Simulation summary

HISS predicts that interstitial H near the interface of Al2O3 on cation-terminated In0.5Ga0.5As(001) (0.4 Å into the amorphous Al2O3 from interface 1, the upper cation-terminated (001) face of In0.5Ga0.5As against Al2O3, bonded to 1 O at charge +1, bonded to 1 In at charge -1) (remark: one site in one model; one charge is only metastable; includes a wider rearrangement of the stack; not converged with the cell's size; the same calculation in HSE06 missed its lab check) has an ε(+1/-1) − E_VBM, In0.5Ga0.5As of 1.37 eV.

HISS predicts that an As vacancy near the interface of pseudomorphic In0.5Ga0.5As on InP(001) (0.8 Å into the In0.5Ga0.5As from interface 1, at a site bonded to 1 Ga + 3 In) (remark: one site in one model; one charge is only metastable; the same calculation in HSE06 missed its lab check) has an ε(+3/+1) − E_VBM, In0.5Ga0.5As of -0.07 eV, an ε(+2/+1) − E_VBM, In0.5Ga0.5As of -0.27 eV, an ε(+1/0) − E_VBM, In0.5Ga0.5As of 0.86 eV, an ε(+1/-1) − E_VBM, In0.5Ga0.5As of 0.86 eV and an ε(0/-1) − E_VBM, In0.5Ga0.5As of 0.86 eV.